Simulation summary

| Crystal | Space group | Method | Density of states within about 0.2 eV of the Fermi level [states/eV per atom] |
|---|---|---|---|
| AgSnBi | I4mm | N12-SX | 0.330 |
| Ag₂InGa₄ | C2/m | PBEsol | 0.326 |